Computed values

According to r2SCAN, NbZrTi2O8 (P422) has a formation energy of -3.3 eV/atom.
According to rSCAN, Ga4AlAs3Sb2 (Imm2) (remark: doubtful: it includes the strain energy of another functional's geometry) has a formation energy of -0.4 eV/atom.
At the PBEsol level, Hg4Se2STe (I-42m) shows a formation energy of -0.2 eV/atom.
At the LDA level, C20H28S4 (P-1) (remark: doubtful: it includes the strain energy of another functional's geometry) shows a formation energy of -0.1 eV/atom.
At the r2SCAN level, Y3SnN (Pm-3m) (remark: doubtful) shows a formation energy of -1.2 eV/atom.
At the optB86b-vdW level, Pt10NiPd (P2/m) (remark: doubtful: it includes the strain energy of another functional's geometry) shows a formation energy of 0.0 eV/atom.
At the WC level, SrLa2Ag3Au3 (P-62m) (remark: doubtful: it includes the strain energy of another functional's geometry) shows a formation energy of -0.5 eV/atom.
According to PET-OMAD-S (machine-learned potential), Nb6V (R-3) has a formation energy of 0.0 eV/atom.
At the r2SCAN level, Cd7S3Te4 (R3m) shows a formation energy of -0.6 eV/atom.
At the SOGGA level, MgLi2SnS4 (P-42m) shows a formation energy of -1.0 eV/atom.
At the HSE06 level, MgTa5O12 (C2) (remark: doubtful: it includes the strain energy of another functional's geometry) shows a formation energy of -2.6 eV/atom.
At the PET-OMat-S (machine-learned potential) level, In5Ga2AsSb6 (R3m) shows a formation energy of -0.1 eV/atom.